Simulation summary

According to r²SCAN+rVV10, MoOCl4 adsorbed on a full inhibitor layer of aniline (bound by aniline → C6H6N* + ½ H2; 2.6 per nm²), less one molecule per cell, on bare (110) face of molybdenum (1.54 nm² cell) has a d(O_ads–Mo_surf), shortest of 2.06 angstrom, a min. d(Mo···Mo) between adsorbate and surface of 2.64 angstrom, a precursor Mo height above the top non-hydrogen atom of the undisturbed layer of -0.1 angstrom and an adsorbate net charge from Bader analysis of -2.32 e.